Calculated properties

| Crystal | Symmetry | Case | Method | Remark | Result |
|---|---|---|---|---|---|
| Sr2NbO4 | I4/mmm | +2% uniaxial strain along [110] | DFT-PBEsol | without LO-TO splitting | top optical phonon 621 cm⁻¹ |
| Pt₃Pd₃GeSi₂ | P6̄2m, No. 189 | - | PET-OMAD-S (machine-learned potential) | - | elastic constant C44 69.19 GPa; Poisson's ratio (Hill average) 0.397; longitudinal speed of sound in a polycrystal 4.415 km/s; transverse speed of sound in a polycrystal 1.824 km/s; elastic Debye temperature 251.7 K |
| Ba₂AuP | R3m, No. 160 | - | DFT-r2SCAN | - | density 5.673 g/cm³; mean distance to the nearest neighbour 3.250 Å; lattice constant a 4.628 Å; lattice constant c 23.79 Å; shortest distance from Au to another atom 3.482 Å |
| Zr₃Pd₄BiAs₃ | I222, No. 23 | - | DFT-PBEsol | doubtful | mean electronic relative permittivity 19.86; long-wavelength refractive index (mean over directions) 4.456 |